Q: What does HSE06 give for AuGaCl4 [I-4]?
A: The formation energy from the elements is -0.84 eV/atom.

Q: What does optB88-vdW give for SnWSSe3 [Pm] (remark: doubtful: it includes the strain energy of another functional's geometry)?
A: The formation energy from the elements is -0.36 eV/atom.

Task: estimate the PBEsol result for Zr₃Ru₃Si₂Ge [No. 189] (42% unlike-species pairs, P6̄2m ordering).
Answer: formation energy from the elements -0.95 eV/atom

Task: estimate the r2SCAN result for Sn₃ZnO₄ [No. 38] (remark: doubtful: it includes the strain energy of another functional's geometry).
Answer: formation energy from the elements -1.32 eV/atom